Computed values

r2SCAN ΔSCF on r2SCAN+rVV10 geometries gives a surface Y atom (bonded to 5 O, and to O of the adsorbate; 1.5 Å below the adsorbate-free surface's top heavy atom) beside reacted HCOOH (split into CHO2 (on Y) and H (on O)) on hydroxylated cubic bixbyite Y₂O₃(111) (3.1 bridging OH/nm²) (adsorbate coverage of 0.52 per nm²) (remark: its lab check passed, but had no case like this; its calibration, in a metal, may not carry over; other products may be lower; less sure for a transition metal in a compound) a core-level Y 3d5/2 binding energy (from the vacuum level of the adsorbate-free surface, calibrated to one measured line) of 160.45 eV.